Formula & Space group & Functional & Result \\
\hline
LaO2SeTi & #123 & AM05 & calculated energy gap 0.0 eV \\
BiGe2Sc3Te8 & #6 & PET-OMAD-S (machine-learned potential) & G_Hill 8.85 GPa; Hill Young's modulus EH 21.80 GPa; Poisson's ratio (Voigt–Reuss–Hill average) 0.231; polycrystalline P-wave velocity 2.090 km/s; transverse elastic wave velocity in the polycrystal 1.235 km/s; θD from elastic constants 129.9 K \\